DFT results

ordered Ga1.75Al0.25O3 (P-1, triclinic) by r²SCAN → lattice thermal conductivity κ_a at room temperature from r2SCAN BTE calculations 12.40 W m-1 K-1, lattice thermal conductivity along the b axis at room temperature (BTE, r2SCAN) 12.69 W m-1 K-1, c-axis lattice thermal conductivity at room temperature from the Boltzmann transport equation with r2SCAN 14.30 W m-1 K-1, phonon mean free path at 50% cumulative lattice thermal conductivity at room temperature (BTE, r2SCAN) 107.4 nm, isotopically pure average lattice thermal conductivity at room temperature (r2SCAN, BTE) 13.30 W m-1 K-1, Γ_4ph/Γ_total of heat-carrying phonons at room temperature (r2SCAN, BTE) 3.0 %